First-principles data

## LaMg4In2 in Pnnm
r²SCAN results
bulk elastic modulus: 48 GPa

## In4Sb3As in I-42m
r2SCAN+rVV10 results
bulk elastic modulus: 49 GPa

## ordered NbW2.5Mo2.5 in C2/m
r²SCAN results
bulk elastic modulus: 277 GPa

## LaWBO6 in P21
r2SCAN+U results
bulk elastic modulus: 113 GPa

## Y4TaN5 in I4
r²SCAN results
bulk elastic modulus: 167 GPa

## Nb3Fe8Pt in R3m
r²SCAN results
bulk elastic modulus: 182 GPa

## ordered CdSe0.25S0.75 in Pmn21
r2SCAN+rVV10 results
bulk elastic modulus: 61 GPa

## K2Sn2Se5 in C2/c
r²SCAN results
bulk elastic modulus: 23 GPa

## Ti7SiO16 in Pc
r²SCAN results
bulk elastic modulus: 232 GPa

## Hf2(CN2)N2 in P-3m1
r²SCAN results
bulk elastic modulus: 179 GPa

## CaYCu4Si4 in P4/mmm
r²SCAN results
bulk elastic modulus: 113 GPa

## Ni2HTeO6 in P1
r²SCAN results
bulk elastic modulus: 64 GPa

## YCu2Al5 in Immm
r²SCAN results
bulk elastic modulus: 102 GPa

## RuGa2 in Fddd
r2SCAN+rVV10 results
bulk elastic modulus: 186 GPa

## HfNb7Si8O32 in I-42m
r²SCAN results
bulk elastic modulus: 220 GPa

## ErNi4In in F-43m
r²SCAN results
bulk elastic modulus: 153 GPa

## LiCuInGaTe4 in I-4
r2SCAN+rVV10 results
bulk elastic modulus: 41 GPa

## Ho2CuSb4 in P-4m2
r2SCAN+rVV10 results
bulk elastic modulus: 77 GPa

## Ba3Ni6V2O8(AsO4)4 in P1
r2SCAN+U+rVV10 results
bulk elastic modulus: 78 GPa

## Hf2PbC in P63/mmc
r²SCAN results
bulk elastic modulus: 134 GPa

## Cu2AlS3 in Cc
r2SCAN+rVV10 results
bulk elastic modulus: 90 GPa

## La2SnO in Cmcm
r2SCAN+rVV10 results
bulk elastic modulus: 68 GPa

## ordered Mg0.75Cd0.25S in Cmmm
r2SCAN+rVV10 results
bulk elastic modulus: 83 GPa

## YCu2ScTe4 in P2/m
r2SCAN+rVV10 results
bulk elastic modulus: 50 GPa

## trigonal yttrium oxyfluoride
r²SCAN results
bulk elastic modulus: 146 GPa

## UMnZn2 in P21/m
r²SCAN results
bulk elastic modulus: 97 GPa

## BaPdGe in P213
r²SCAN results
bulk elastic modulus: 62 GPa

## AuBe5-type UNi5
r²SCAN results
bulk elastic modulus: 190 GPa

## VAl10 in Fd-3m
r²SCAN results
bulk elastic modulus: 96 GPa

## As2TeSe2 in P21/c
r2SCAN+rVV10 results
bulk elastic modulus: 21 GPa

## Zn18IrW17N36 in P1
r²SCAN results
bulk elastic modulus: 278 GPa

## SrYF5 in C2/c
r²SCAN results
bulk elastic modulus: 83 GPa